(110)-oriented MgF2 surface, ligand transfer F* + HCOOH → HCOO* + HF, which hands HCOO to a top Mg atom (originally bonded to 5 F), 1.58 nm² cell by transition-state theory on RPBE//r2SCAN+rVV10 (remark: r2SCAN+rVV10 missed its lab check on barriers; a lower path may exist) → log10 of the rate of crossing the barrier in s⁻¹ (from the gas at 1 Torr, per free site, 350 °C) -4.1, log10 of the rate constant of crossing the barrier in s⁻¹ (from the adsorbed state, 150 °C) -4.3, log10 of the rate constant of crossing the barrier in s⁻¹ (from the adsorbed state, 250 °C) -1.1, log10 of the rate constant of crossing the barrier in s⁻¹ (from the adsorbed state, 350 °C) 1.1
α-cristobalite SiO2(101) with 4.9 F per nm², ligand transfer F* + TiBr4 → Br* + TiFBr3, which hands Br to a top Si atom (originally bonded to 3 O and 1 F), 1.63 nm² cell by transition-state theory on ωB97M-V//r2SCAN+rVV10 (remark: r2SCAN+rVV10 missed its lab check on barriers) → log10 of the rate of crossing the barrier in s⁻¹ (from the gas at 1 Torr, per free site, 150 °C) -11.8, log10 of the rate of crossing the barrier in s⁻¹ (from the gas at 1 Torr, per free site, 250 °C) -9.6, log10 of the rate of crossing the barrier in s⁻¹ (from the gas at 1 Torr, per free site, 350 °C) -8.0, log10 of the rate constant of crossing the barrier in s⁻¹ (from the adsorbed state, 150 °C) -3.8, log10 of the rate constant of crossing the barrier in s⁻¹ (from the adsorbed state, 250 °C) -0.8, log10 of the rate constant of crossing the barrier in s⁻¹ (from the adsorbed state, 350 °C) 1.2
(0001)-oriented LaF3 surface, ligand transfer F* + Al(CH3)3 → CH3* + AlF(CH3)2, which hands CH3 to a top La atom (originally bonded to 9 F; already with 2 CH3 in place of as many F), 1.33 nm² cell by transition-state theory on ωB97M-V//r2SCAN+rVV10 (remark: r2SCAN+rVV10 missed its lab check on barriers; a higher saddle may lie on the way; the barrier may be largely the molecule's release from another site; the products lie above the transition state) → log10 of the rate of crossing the barrier in s⁻¹ (from the gas at 1 Torr, per free site, 350 °C) -3.6, log10 of the rate constant of crossing the barrier in s⁻¹ (from the adsorbed state, 150 °C) -9.1, log10 of the rate constant of crossing the barrier in s⁻¹ (from the adsorbed state, 250 °C) -5.1, log10 of the rate constant of crossing the barrier in s⁻¹ (from the adsorbed state, 350 °C) -2.3
clean InAs(001)-β2(2×4), reaction Ga(CH3)3(g) → Ga(CH3)2* + CH3* (dissociative adsorption) at the two atoms of one dimer (bare As and bare As), the dimer is a top one, 2.96 nm² cell by transition-state theory on rev-vdW-DF2//r2SCAN+rVV10 (remark: r2SCAN+rVV10 missed its lab check on barriers) → log10 of the rate of crossing the barrier in s⁻¹ (from the gas at 1 Torr, per free site, 400 °C) -4.5, log10 of the rate of crossing the barrier in s⁻¹ (from the gas at 1 Torr, per free site, 550 °C) -3.4, log10 of the rate of crossing the barrier in s⁻¹ (from the gas at 1 Torr, per free site, 700 °C) -2.7, log10 of the rate constant of crossing the barrier in s⁻¹ (from the adsorbed state, 400 °C) 4.1, log10 of the rate constant of crossing the barrier in s⁻¹ (from the adsorbed state, 550 °C) 5.8, log10 of the rate constant of crossing the barrier in s⁻¹ (from the adsorbed state, 700 °C) 6.9
β-Si3N4(0001) with NH2 at 6.0 × 10¹⁴ cm⁻² and NH at 6.0 × 10¹⁴ cm⁻², reaction N-H* + AlMe2Cl → N-AlMe2* + HCl (first ligand exchange), 1.50 nm² cell by transition-state theory on rev-vdW-DF2//r2SCAN+rVV10 (remark: r2SCAN+rVV10 missed its lab check on barriers; the products lie above the transition state; the saddle may be that of another motion) → log10 of the rate of crossing the barrier in s⁻¹ (from the gas at 1 Torr, per free site, 400 °C) -0.3, log10 of the rate constant of crossing the barrier in s⁻¹ (from the adsorbed state, 100 °C) -8.4, log10 of the rate constant of crossing the barrier in s⁻¹ (from the adsorbed state, 200 °C) -3.8, log10 of the rate constant of crossing the barrier in s⁻¹ (from the adsorbed state, 300 °C) -0.7, log10 of the rate constant of crossing the barrier in s⁻¹ (from the adsorbed state, 400 °C) 1.4
clean GaAs (110) facet, reaction As(CH3)3(g) → As(CH3)2* + CH3* (dissociative adsorption; As(CH3)2 goes to the As atom and CH3 to the Ga atom) at two bonded surface atoms (bare Ga and bare As), 1.35 nm² cell by transition-state theory on r2SCAN+rVV10 (remark: this method missed its lab check on barriers; a higher saddle may lie on the way; a lower path may exist) → log10 of the rate of crossing the barrier in s⁻¹ (from the gas at 1 Torr, per free site, 400 °C) -9.5, log10 of the rate of crossing the barrier in s⁻¹ (from the gas at 1 Torr, per free site, 550 °C) -7.5, log10 of the rate of crossing the barrier in s⁻¹ (from the gas at 1 Torr, per free site, 700 °C) -6.1, log10 of the rate constant of crossing the barrier in s⁻¹ (from the adsorbed state, 400 °C) -5.5, log10 of the rate constant of crossing the barrier in s⁻¹ (from the adsorbed state, 550 °C) -2.1, log10 of the rate constant of crossing the barrier in s⁻¹ (from the adsorbed state, 700 °C) 0.3
bare GaSb(110), etch step CH2F2(g) → CH2F (on 1 Sb) + F (on 1 Ga) (CH2F2 breaking its C-F bond), 1.58 nm² cell by transition-state theory on rev-vdW-DF2//r2SCAN+rVV10 (remark: not checked against measurements) → log10 of the rate of crossing the barrier in s⁻¹ (from the gas at 1 Torr, per free site, 25 °C) -7.6, log10 of the rate of crossing the barrier in s⁻¹ (from the gas at 1 Torr, per free site, 250 °C) -3.5, log10 of the rate of crossing the barrier in s⁻¹ (from the gas at 1 Torr, per free site, 600 °C) -1.1, log10 of the rate constant of crossing the barrier in s⁻¹ (from the adsorbed state, 25 °C) -0.7, log10 of the rate constant of crossing the barrier in s⁻¹ (from the adsorbed state, 250 °C) 4.8, log10 of the rate constant of crossing the barrier in s⁻¹ (from the adsorbed state, 600 °C) 7.7
bare InN(0001)-2×2 surface with In adatoms, reaction Si2H6(g) → SiH3* + SiH3* (dissociative adsorption; SiH3 goes to the In adatom and SiH3 to the In rest atom) at an adatom and the nearest rest atom (bare In and bare In), 1.30 nm² cell by transition-state theory on r2SCAN+rVV10 (remark: this method missed its lab check on barriers; a lower path may exist; its electronic state is in doubt) → log10 of the rate of crossing the barrier in s⁻¹ (from the gas at 1 Torr, per free site, 400 °C) -0.7, log10 of the rate of crossing the barrier in s⁻¹ (from the gas at 1 Torr, per free site, 550 °C) -0.1, log10 of the rate of crossing the barrier in s⁻¹ (from the gas at 1 Torr, per free site, 700 °C) 0.4
fluorinated (010)-oriented beta-phase Ga2O3, fluorine areal density 11.6×10¹⁴ cm⁻², ligand transfer F* + SiF3Cl → Cl* + SiF4, which hands Cl to a top Ga atom (originally bonded to 3 F and 2 O), 1.37 nm² cell by transition-state theory on ωB97M-V//r2SCAN+rVV10 (remark: r2SCAN+rVV10 missed its lab check on barriers; the barrier may be largely the molecule's release from another site; the surface is metastable, as it has a lower form) → log10 of the rate of crossing the barrier in s⁻¹ (from the gas at 1 Torr, per free site, 150 °C) 3.7, log10 of the rate of crossing the barrier in s⁻¹ (from the gas at 1 Torr, per free site, 250 °C) 3.0, log10 of the rate of crossing the barrier in s⁻¹ (from the gas at 1 Torr, per free site, 350 °C) 2.5, log10 of the rate constant of crossing the barrier in s⁻¹ (from the adsorbed state, 150 °C) 7.0, log10 of the rate constant of crossing the barrier in s⁻¹ (from the adsorbed state, 250 °C) 8.1, log10 of the rate constant of crossing the barrier in s⁻¹ (from the adsorbed state, 350 °C) 8.8
mono-H-terminated Ge(111), one H per top-layer Ge, etch step (*Ge)GeH2F + H(g) → *Ge• + GeH3F(g) (H• breaking the last Ge-Ge back bond), 1.25 nm² cell by transition-state theory on r2SCAN+rVV10 (remark: this method missed its lab check on barriers; semilocal DFT tends to lower or remove radicals' barriers) → log10 of the rate of crossing the barrier in s⁻¹ (from the gas at 1 Torr, per free site, 25 °C) 4.8, log10 of the rate of crossing the barrier in s⁻¹ (from the gas at 1 Torr, per free site, 250 °C) 5.0, log10 of the rate of crossing the barrier in s⁻¹ (from the gas at 1 Torr, per free site, 600 °C) 5.1
H-saturated Si(100)-2×1 (two H per dimer, one on each Si), reaction Si-H* + GaMe3 → Si-Me* + GaHMe2 (ligand's swap with surface hydrogen), 1.18 nm² cell by transition-state theory on rev-vdW-DF2//r2SCAN+rVV10 (remark: not checked against measurements) → log10 of the rate of crossing the barrier in s⁻¹ (from the gas at 1 Torr, per free site, 100 °C) -9.4, log10 of the rate of crossing the barrier in s⁻¹ (from the gas at 1 Torr, per free site, 200 °C) -7.4, log10 of the rate of crossing the barrier in s⁻¹ (from the gas at 1 Torr, per free site, 300 °C) -6.1, log10 of the rate of crossing the barrier in s⁻¹ (from the gas at 1 Torr, per free site, 400 °C) -5.2, log10 of the rate constant of crossing the barrier in s⁻¹ (from the adsorbed state, 100 °C) -3.4, log10 of the rate constant of crossing the barrier in s⁻¹ (from the adsorbed state, 200 °C) -0.3
Si0.5Ge0.5(100)-(2×1), with one Cl on each dimer atom, etch step (*Ge)(*Si)GeCl2 + Cl(g) → (*Si)GeCl3 + *Ge• (Cl• breaking the Ge-Ge back bond; once the site has reacted with 1 Cl2), at a site where one Ge atom starts bonded to Cl at 2.18, Cl at 2.27, Si at 2.44, Ge at 2.53 Å, 1.22 nm² cell by transition-state theory on RPBE//r2SCAN+rVV10 (remark: r2SCAN+rVV10 missed its lab check on barriers; includes the strain of a crowded layer; one random arrangement of the alloy; semilocal DFT tends to lower or remove radicals' barriers; the saddle may be that of another motion; without the halogen atom's spin-orbit coupling) → log10 of the rate of crossing the barrier in s⁻¹ (from the gas at 1 Torr, per free site, 25 °C) 1.7, log10 of the rate of crossing the barrier in s⁻¹ (from the gas at 1 Torr, per free site, 250 °C) 2.7, log10 of the rate of crossing the barrier in s⁻¹ (from the gas at 1 Torr, per free site, 600 °C) 3.3
(110)-oriented ZnF2 surface, ligand transfer F* + SiCl3(CH3) → Cl* + SiFCl2(CH3), which hands Cl to a top Zn atom (originally bonded to 5 F), 1.65 nm² cell by transition-state theory on HSE06-D3(BJ)//r2SCAN+rVV10 (remark: r2SCAN+rVV10 missed its lab check on barriers) → log10 of the rate of crossing the barrier in s⁻¹ (from the gas at 1 Torr, per free site, 150 °C) 1.3, log10 of the rate of crossing the barrier in s⁻¹ (from the gas at 1 Torr, per free site, 250 °C) 1.1, log10 of the rate of crossing the barrier in s⁻¹ (from the gas at 1 Torr, per free site, 350 °C) 1.0, log10 of the rate constant of crossing the barrier in s⁻¹ (from the adsorbed state, 150 °C) 2.5, log10 of the rate constant of crossing the barrier in s⁻¹ (from the adsorbed state, 250 °C) 4.3, log10 of the rate constant of crossing the barrier in s⁻¹ (from the adsorbed state, 350 °C) 5.5
bare Cu(100), reaction SiH2Cl2 → SiH2Cl* + Cl* (dissociative adsorption), 1.01 nm² cell by transition-state theory on rev-vdW-DF2//r2SCAN+rVV10 (remark: r2SCAN+rVV10 missed its lab check on barriers) → log10 of the rate of crossing the barrier in s⁻¹ (from the gas at 1 Torr, per free site, 300 °C) 4.2, log10 of the rate of crossing the barrier in s⁻¹ (from the gas at 1 Torr, per free site, 400 °C) 3.7, log10 of the rate constant of crossing the barrier in s⁻¹ (from the adsorbed state, 100 °C) 9.8, log10 of the rate constant of crossing the barrier in s⁻¹ (from the adsorbed state, 200 °C) 10.5, log10 of the rate constant of crossing the barrier in s⁻¹ (from the adsorbed state, 300 °C) 10.9, log10 of the rate constant of crossing the barrier in s⁻¹ (from the adsorbed state, 400 °C) 11.2
rutile-structured GeO2 (110) surface without adsorbates, etch step *GeCl2 + HCl(g) → *GeCl2-Cl + H (on 1 O) (HCl splitting its H-Cl bond; once the site has reacted with 2 HCl), 1.07 nm² cell by transition-state theory on RPBE//r2SCAN+rVV10 (remark: not checked against measurements; sensitive to the slab's thickness) → log10 of the rate of crossing the barrier in s⁻¹ (from the gas at 1 Torr, per free site, 25 °C) -15.2, log10 of the rate of crossing the barrier in s⁻¹ (from the gas at 1 Torr, per free site, 250 °C) -7.7, log10 of the rate of crossing the barrier in s⁻¹ (from the gas at 1 Torr, per free site, 600 °C) -3.6
α-Al2O3(0001) hydroxylated to 15.3 bridging OH/nm², reaction O-H* + TiBr4 → O-TiBr3* + HBr (first ligand exchange), 1.37 nm² cell by transition-state theory on r2SCAN+rVV10 (remark: this method missed its lab check on barriers) → log10 of the rate of crossing the barrier in s⁻¹ (from the gas at 1 Torr, per free site, 300 °C) 2.2, log10 of the rate of crossing the barrier in s⁻¹ (from the gas at 1 Torr, per free site, 400 °C) 2.0, log10 of the rate constant of crossing the barrier in s⁻¹ (from the adsorbed state, 100 °C) 2.3, log10 of the rate constant of crossing the barrier in s⁻¹ (from the adsorbed state, 200 °C) 4.7, log10 of the rate constant of crossing the barrier in s⁻¹ (from the adsorbed state, 300 °C) 6.2, log10 of the rate constant of crossing the barrier in s⁻¹ (from the adsorbed state, 400 °C) 7.3